Calculated properties

formula & space group & functional & bulk modulus K [GPa] \\
\hline
Cu3Ba4Te3 & P-3m1, trigonal & r2SCAN & 36 \\
SnGa4In2ZnN8 & P-4, tetragonal & r2SCAN & 168 \\